DFT results

Calculations on N_Si near the SiO₂/Si(001) interface (1.4 Å into the Si from interface 2, at a site bonded to 4 Si) with TASK (remark: one site in one model; shallow levels aren't counted) yield a stable charge state at the Si VBM of 0.00 e and an equilibrium defect charge for the Fermi level at EC of Si of -1 e.